First-principles data

r2SCAN+SOC predicts that CdMgTe₂ in Pmn2₁, no. 31 has a cell volume per atom of 35 Å³ per atom. PBEsol gives In2GaAlAsSb3 in Cm a computed electronic band gap of 0.0 eV. r2SCAN+SOC gives CaAg5 in P6/mmm (remark: doubtful: it includes the strain energy of another functional's geometry) a ΔEf of -0.2 eV/atom. PBEsol predicts that HgCd₄S₂Se₃ in R3m, no. 160 has a ΔEf of -0.5 eV/atom. MACE-MPA-0 (machine-learned potential) predicts that B₅Bi₂As₂Sb in R3m, no. 160 (+2% biaxial strain in the (0001) plane) (remark: without LO-TO splitting) has a highest Γ-point phonon frequency of 489 cm^-1. HSE06 predicts that ZnAu₂Zr in P4/mmm, no. 123 has a computed electronic band gap of 0.0 eV. PBEsol predicts that HfCd in P4/nmm (on the lattice of HfAg) has a mean nearest-neighbor separation of 2.874 Å and a Cd-site bond length averaged over the 14 nearest neighbours of 3.080 Å. HSE06 gives Zn₂In₂MgSr in P-3m1, no. 164 a density of states N(E) averaged over approximately EF ± 0.2 eV of 0.330 states/eV per atom. PBEsol predicts that InHfTaC in P-6m2, no. 187 has an electron-phonon resistivity at 300 K of 27 uOhm cm. HSEsol predicts that NaCuS in F-43m has a computed minimum direct band gap of 1.474 eV. r²SCAN gives GaScAg₂Se₂Te₂ in C2, no. 5 a direction-averaged hole mass mh (harmonic mean) of 0.680 mₑ. HSE06 predicts that CrW₂Se₄Te₂ in P3m1, no. 156 (-3.6% uniaxial strain along [0001]) (remark: not the ground state; doubtful) has a computed electronic band gap of 1.2 eV. HSE06 gives PtGeSi in P-62m, no. 189 (remark: doubtful: this method may have relaxed the cell to another structure than the given one) a ΔEf of -0.1 eV/atom. r²SCAN gives Si₂Ge₃ in R3m, no. 160 a computed electronic band gap of 0.7 eV. In the lab, Si0.4Ge0.6 (alloy, amorphous) shows an optical gap of 1.41 eV (film, hydrogenated alloy). PET-OMAD-S (machine-learned potential) gives In₈AuAg₃ in Pm-3m, no. 221 a cell volume per atom of 23 Å³ per atom. SevenNet-0 (machine-learned potential) gives VNb₃O₁₀ in P1, no. 1 a max. Γ phonon freq. (computed cell) of 994.6 cm^-1 and a mixing enthalpy with respect to Cc V₂O₅ and Cc Nb₂O₅ of -12.21 meV per atom. r2SCAN-L predicts that NiRuLaP₂ in I-4m2, no. 119 has a density of states N(E) averaged over approximately EF ± 0.2 eV of 0.842 states/eV per atom. PET-OMAD-S (machine-learned potential) predicts that In₃Mg in Pm-3m, no. 221 has a longitudinal wave velocity of the polycrystalline aggregate of 2.935 km/s, a transverse elastic wave velocity in the polycrystal of 1.164 km/s and a Debye temperature (elastic) of 136.4 K. BLYP gives HgRb₂SiSe₄ in I-42m, no. 121 a computed minimum direct band gap of 1.770 eV. r²SCAN predicts that Rh₃Ga in I4/mmm, no. 139 has an in-plane ρλ product of 19.93 10⁻¹⁶ Ω m² and a ρλ along the c-axis of 21.64 10⁻¹⁶ Ω m². r²SCAN gives Nb5TaIr2 in P-4m2 a ΔEf of -0.5 eV/atom. r²SCAN gives PbGe₉ in R3m, no. 160 a lowest q = 0 optical phonon frequency ν_opt (minus sign if imaginary) of 31.56 cm^-1. HSE06 predicts that Mg₂Cd₃STe₄ in Imm2, no. 44 has a computed minimum direct band gap of 1.984 eV and a direction-averaged hole mass mh (harmonic mean) of 0.405 mₑ. MACE-MPA-0 (machine-learned potential) gives MnSi₄ in Im-3m, no. 229 a lowest q = 0 optical phonon frequency ν_opt (minus sign if imaginary) of -113.8 cm^-1.